First-principles data

crystal  symmetry  case  functional  remark  result
Y5ScN6  C2/m, No. 12  Sm-on-Y substitution, site 2a at 0 0 0, in the growth that favours it most  r²SCAN with HSE06 band edges  -  formation energy with the Fermi level at midgap 0.24 eV
Sc5Rh4Si10  P4/mbm, No. 127  (110) surface, 2 Si termination above 2 Sc and, on the other side, ScSi4 termination above 2 Rh  r2SCAN  -  mean surface excess energy per unit area 1.64 J m-2; mean direction-averaged surface stress (tensile positive) 2.7 N/m
La6In2CO  Fm-3m, No. 225  (110) surface, half a plane of La termination above La2In2CO  r2SCAN  -  workfunction 2.71 eV
C14H28CoN2O12  P-1, No. 2  (100) surface, H termination above C  r²SCAN+U+rVV10  -  calculated energy gap at the surface 2.01 eV
CdIn2GeAs4  I-42m, No. 121  Sn-on-In substitution, in the growth that favours it most  r²SCAN+rVV10 with HSE06 band edges  -  formation energy with the Fermi level at midgap -0.06 eV
hexagonal La2O3  -  Li interstitial defect, in the growth that favours it most  r²SCAN with HSE06 band edges  further charges may be stable  E_f(q = +1, EF = E_VBM) -2.73 eV
PbUO2(SeO3)2  Pmc21, No. 26  N-on-O substitution, site 4c at 0.35 0.35 0.61  r²SCAN with HSE06 band edges  -  zero-phonon line for electron capture in charge state 0 2.13 eV; Franck–Condon relaxation energy on electron trapping by the 0 charge state 1.02 eV; ⟨ħω⟩ (e⁻ capture, initial q = 0) 48 meV; Huang–Rhys factor (lower bound) for electron capture in the 0 charge state 21.0; classical energy barrier to non-radiative electron capture by the defect in charge state 0 0.31 eV; emission peak energy for radiative electron capture in charge state 0 1.12 eV
LaRhSn  P-62m, No. 189  (11-20) surface, Sn termination above 2 La  r2SCAN  -  workfunction 2.76 eV